DFT results

According to PBEsol, the (001) surface of RuNi2Si6 (space group Immm) (5.8 Å film) has a density of states within about 0.2 eV of the Fermi energy of 0.478 states/eV per atom.

According to PBEsol, a Te_Se center (site 2 of 3) in Cd4 S1 Se3 (space group P3m1, #156) (on 1 of 12 sublattice sites) has a computed maximum gap around the Fermi energy of 0.460 eV and a computed energy gap between occupied and unoccupied states of 0.460 eV.

At the CHGNet 0.3.0 (machine-learned potential) level, the (001) surface of HfTe2 (space group Fd-3m) (5.6 Å film) shows a surface energy γ of 0.12 J/m².

At the PBEsol level, the (10-10) surface of Al6C3SeS2 (space group P31m) (10.4 Å film) shows a surface energy γ of 1.15 J/m².